Computed values

Q: What does ωB97M-V//ωB97X-D3(BJ) give for the gas-phase ligand-exchange reaction SnH₂Cl₂ + BH₃ → SnH₃Cl + BH₂Cl (remark: not checked against measurements)?
A: The activation enthalpy at 298 K relative to the separated reactants on the singlet surface is 0.8 kJ/mol.

Task: estimate the harmonic transition-state theory on RPBE//rev-vdW-DF2 result for the reaction Ir(MeCp)(cod)* → Ir(MeCp)* + cod* on Ir(211) precovered with 5.5 H per nm² (1.82 nm² cell, cod: 1,5-cyclooctadiene) (remark: an adsorbate's ring lies on the surface, and has nearly left its metal; the barrier may be far too high, as the path may not begin at the reactant's lowest pose; a lower path may have been missed; may be too fast, as any rise to the separated fragments isn't counted; the reactant is unbound in this method, so this means little).
Answer: decadic logarithm of the forward rate coefficient in s⁻¹ at 200 °C 1.5, decadic logarithm of the forward rate coefficient in s⁻¹ at 300 °C 3.5 and decadic logarithm of the forward rate coefficient in s⁻¹ at 400 °C 4.8

Task: estimate the HSE06 result for a vacancy of S in 2H-MoS2 (P63/mmc) (net spin 0 μB at charge 0 and 1 μB at charge -1) (remark: may be a broken-symmetry spin state; such values missed their lab check).
Answer: 0 K emission peak width (FWHM) for capture of a CBM electron by the 0 charge state 0.11 eV and emission FWHM at 0 K for hole capture in charge state -1 0.10 eV

Task: estimate the HSE06 result for the vacancy-N pair (Vac_Zn–N_O) in wurtzite OZn (total magnetic moment 0 μB for q = +3 and 1 μB for q = +2, metastable configuration at q = +2) (remark: it has rearranged away from the named sites; the same atoms are lower as another defect; one charge is never the lowest (negative U)).
Answer: (3+/2+) defect level above the top of the valence band 1.33 eV and (3+/2+) defect level below the bottom of the conduction band 1.21 eV

Q: What does DD-r2SCAN give for the S-S pair (S_Ge–S_Ge) in diamond-cubic Ge (ground-state configuration in each charge state)?
A: The lowest principal value of the elastic dipole tensor for q = +2, EF = E_VBM (positive = expansive) is -3.4 eV, the middle eigenvalue of the elastic dipole tensor, charge state +2, EF at the valence band maximum (positive for lattice expansion) is -3.4 eV and the maximum eigenvalue of the elastic dipole tensor Pij for q = +2 and EF = E_VBM (positive = expansive) is 14.6 eV.

Q: What does rev-vdW-DF2 give for the band of the Si-O stretch of OH bonded to Si (2 modes per cell) at the reacting site before the step O-H* + SiMe3(NMe2) → O-SiMe3* + HNMe2 on β-Si₃N₄(0001) functionalized with OH at 6.0/nm² and NH at 6.0/nm² (1.5 nm² supercell) (remark: not checked against measurements)?
A: The infrared intensity I⊥ (per cell, field perpendicular to the surface plane) is 80 km/mol.

Q: What does RPBE on rescaled rev-vdW-DF2 geometries give for Zr in place of one Si atom 4.4 Å below the Si-terminated tetragonal WSi2(112) surface (remark: the same calculation in rev-vdW-DF2 missed its lab check on pure metals)?
A: The E_f(Zr_Si) with respect to solid Zr and Si is 1.41 eV.

Task: estimate the HSE06 result for Al on Hf's site next to interstitial H in HfZrO4 (Pc) (polar orthorhombic phase, Hf and Zr in alternate (001) planes, charge +1, spin 1/2, about C1 symmetry, nucleus: O with 2 Hf at 2.06 to 2.13 Å and 1 Zr at 2.19 Å, 2.59 Å from the atom with the most spin) (remark: a lower, rearranged state exists).
Answer: p-orbital spin population in the atom's PAW sphere 0.071 electrons

Task: estimate the DD-RSH-CAM result for Bi on Al's site in normal spinel MgAl2O4.
Answer: nearest-neighbor Bi-O distance (charge state -2) 2.29 angstrom, off-centre displacement of the Bi atom at charge -2 0.01 angstrom, nearest-neighbor Bi-O distance (charge state -3) 2.40 angstrom, off-centre displacement of the Bi atom at charge -3 0.01 angstrom, nearest-neighbor Bi-O distance (charge state -4) 2.48 angstrom and off-centre displacement of the Bi atom at charge -4 0.03 angstrom

Task: estimate the r2SCAN result for Sc-doped Σ13 (510)[001] symmetric tilt grain boundary in bcc Mo (solute swapped for a Mo atom 3.5 Å from the plane of the boundary, one per 0.76 nm² of boundary area) (remark: this method missed its lab check).
Answer: E_seg vs. substitutional solute in bulk Mo (E_seg < 0: segregation favored) -0.04 eV

Task: estimate the r2SCAN+rVV10//rev-vdW-DF2 result for H₂* dissociation to 2 H* on CoAl(110) (Al/Co termination, 3.3 N(CH₃)₂/nm² precoverage) (0.91 nm² surface supercell) (remark: the same calculation in rev-vdW-DF2 missed its lab check on clean surfaces' barriers; the saddle is mainly another motion than the bond's breaking; the slab's lower magnetic state isn't used).
Answer: energy barrier for the surface reaction from the adsorbed initial state 0.05 eV, reverse activation barrier from the separately adsorbed products 1.76 eV and transition-state energy relative to the gas-phase reactant -0.03 eV

Task: estimate the transition-state theory with Eckart tunneling on CCSD(T)//ωB97X-D3(BJ) result for In(CH₃)₂I + HI → In(CH₃)I₂ + CH₄ (gas-phase protonolysis) (remark: the same calculation in ωB97M-V missed its lab check on rates; its basis overbinds saddles with such heavy atoms, so the barrier is probably too low).
Answer: log₁₀ of the rate coefficient in cm³ molecule⁻¹ s⁻¹ at 100 °C in the high-pressure limit -17.5, log₁₀ of the rate coefficient in cm³ molecule⁻¹ s⁻¹ at 200 °C in the high-pressure limit -16.6, log₁₀ of the rate coefficient in cm³ molecule⁻¹ s⁻¹ at 300 °C in the high-pressure limit -16.0 and log₁₀ of the rate coefficient in cm³ molecule⁻¹ s⁻¹ at 400 °C in the high-pressure limit -15.6

Q: What does r2SCAN+rVV10 give for rhenium cluster (n = 3) on a bare WC(0001) substrate with an tungsten-terminated surface (most stable configuration found, no reaction with the surface) (remark: this method missed its lab check)?
A: The energy released per atom when isolated adatoms aggregate into the cluster (positive if exothermic) is 0.21 eV, the energy required to detach a single atom from the cluster onto the bare surface as an isolated adatom is 0.68 eV, the E_f/atom, referenced to the bulk metal is 1.48 eV and the cluster binding energy per atom with respect to atoms in vacuum (> 0 if bound) is 6.48 eV.

Task: estimate the ωB97M-V/C-PCM//B3LYP-D4 result for aqueous Si-O scission with H₃PO₄ as the etching species (Si(OH)F₂-OSiH₃ cluster for SiO₂) (explicit solvation by 2 further H2O, 1 mol dm⁻³ etchant, by an associative mechanism) (remark: this method missed its lab check; in ωB97M-V/SMD it lies below a neighboring minimum, so is no barrier from that side).
Answer: Gibbs free energy of the second transition state (H transfer) relative to the separated reactants at 25 °C 48.2 kJ/mol and TS3 free energy vs. free reactants (Si-O bond rupture, 25 °C) 44.6 kJ/mol

Task: estimate the r2SCAN result for an O atom (bonded to 1 Ga and 3 Zn; 3.30 Å from the defect) at an O vacancy holding one H (charge -1; as H on metal; the missing O was bonded to 1 Ga and 2 Zn; nearest metals Zn at 1.5 Å, Zn at 2.1 Å, Ga at 2.7 Å, Ga at 2.9 Å and Ga at 3.4 Å) in gallium zinc oxide (amorphous, 1 Ga per 1 Zn) (remark: such values missed their lab check; a learned potential made the glass; metals trap two of the electrons).
Answer: C_Q(¹⁷O) -3.37 MHz and ηQ 0.40

Task: estimate the r2SCAN on HSE06 geometries result for the Fe-F pair (Fe_Ga–F_N) in wurtzite GaN (P6₃mc) (charge +1, spin 2, about Cs symmetry, nucleus: Ga with 4 N at 1.91 to 1.95 Å, 3.31 Å from the atom with the most spin) (remark: the isotropic part lacks core polarization; in a test radical the isotropic part was over 25% off the all-electron value).
Answer: Fermi contact term for ⁶⁹Ga 13.3 MHz and Ga-69 dipolar hyperfine constant A_dip (A∥ = A_iso + 2A_dip) 1.12 MHz

Task: estimate the RPBE ΔSCF on r2SCAN+rVV10 geometries result for a Cl atom (bonded to W) of intact adsorbed WCl5 on clean TiN(100) (at a coverage of 0.86/nm²) (remark: its lab check passed, but had no case like this; a charge-transfer final state, so the main line may lie higher).
Answer: BE(Cl 2p3/2) relative to the Fermi edge with single-line experimental calibration 197.79 eV

Task: estimate the HSE06 result for Ga replacing Hf near the interface of an amorphous HfO₂ layer on amorphous In₃GaZn₂O₈ (layer: amorphous HfO₂, distance from interface 2: 1.2 Å, bonded atoms: 6 O) (remark: one site in one model; shallow levels aren't counted).
Answer: stable charge state at the VBM of amorphous In₃GaZn₂O₈ 1 e and q(EF = E_CBM), a-In₃GaZn₂O₈ -1 e

Q: What does r2SCAN give for F at O's lattice site in an m-HfO₂(010) stack between TiN(001) electrodes, excess O 3.7 nm⁻² (monoclinic HfO₂ region, 4.7 Å away from the last atomic plane of the electrode at interface 1, bonded to 3×Hf, 9.4×10¹³ cm⁻²) (remark: one site in one model; the charge is unsure)?
A: The charge state adopted at the electrode's Fermi energy is 1 e.

Task: estimate the RPBE//rev-vdW-DF2 result for the reaction COH* → OH* + C* on Al/Cu-terminated η2-CuAl(001) (axes b < c < a) (remark: not checked against measurements).
Answer: reaction energy E_rxn, non-interacting separate adsorbates -1.69 eV

Task: estimate the rev-vdW-DF2 result for Si₂H₆ adsorbed on a CoSi₂(111) slab, Si-terminated and precovered with 2.7 Cp per nm² (1.49 nm² surface supercell) (remark: the search may have missed a lower arrangement of the layer).
Answer: net QTAIM charge on the adsorbate 0.00 e, ΔWF on adsorption -0.02 eV and top harmonic vibrational frequency of the adsorbed species 2166 1/cm

Task: estimate the r2SCAN result for the N-As pair (Nᵢ–As_Si) in diamond cubic Si (Fd3̄m) (total magnetic moment 1 μB for q = +1 and 0 μB for q = 0) (remark: one charge is never the lowest (negative U); one charge would lose its carrier to a band; such barriers missed their lab check, and real ones can be far lower).
Answer: classical hole-capture energy barrier from the crossing of the configuration-coordinate curves, initial charge 0 0.14 eV

Q: What does LAK with a full core hole on r2SCAN geometries give for an O atom (of a hydroxyl; neighbours In at 2.18 Å (which has 5 O), In at 2.30 Å (6 O), In at 2.63 Å (6 O); H at 0.978 Å; 0.98 Å from the defect) at interstitial H (charge +1; as a hydroxyl; nearest metals Zn at 2.7 Å, In at 2.7 Å, In at 2.9 Å, Zn at 3.0 Å and In at 3.2 Å) in indium zinc oxide (amorphous, 2 In per 1 Zn) (remark: such values missed their lab check; a learned potential made the glass)?
A: The oxygen K-edge absorption threshold shift ΔE relative to the same atom in the absence of the defect is 2.06 eV and the O K-edge XAS centroid shift vs. the same atom in the defect-free structure is 0.86 eV.

Q: What does r2SCAN+rVV10 give for a substrate-free HfO₂ film with a thickness of 8 cation layers, cut parallel to the (011) plane of the polar Pca21 crystal (polar axis ∥ c, 1×2 cell (74 Å²), OH⁻ adsorption on the (+) face and H⁺ adsorption on the (−) face, 3 each per cell) (remark: not checked against measurements; it may have no barrier to the lower form; only metastable)?
A: The average cation–OH bond length for 2-fold coordinated OH on the positive polar surface is 2.23 angstrom and the mean q_Bader of OH bound to 2 cations (P+ surface) is -0.71 e.